vacant triply coordinated oxygen site next to a single Sn atom in HfO2 with Δμ(O) set to −3 eV by VASP (PBEsol, Makov-Payne) -> thermodynamic trap depth for the first electron 1.80 eV, relaxation energy for the first trapped electron 1.35 eV, optical depth of the first trapped electron 3.15 eV, binding energy 0.393 eV